Simulation summary

Calculations on the etch step Cl2(g) → Cl (on a further Si) + Cl (on its neighbour Si), with the surface's Si-Si and Si-Si and Si-H parted (the first reaction of Cl2 near the Si-Si back bond of (*Si)3SiH) on Si(111) with one H bonded to every outermost Si atom (1.15 nm² cell) with rev-vdW-DF2//r2SCAN+rVV10 (remark: not checked against measurements) yield a pre-reaction adsorption energy, negative for a bound state of -0.25 eV and an energy of reaction, separated reactants to product of -1.00 eV.